We ran rev-vdW-DF2 on monoclinic Hf1 Ir6 Sc4 Ti1 (C2/m, #12) (remark: doubtful: it includes the strain energy of another functional's geometry) and found that its E_mix (ref. Sc₂HfIr₃ and Sc₂TiIr₃, both Cmmm) is 3.897 meV per atom.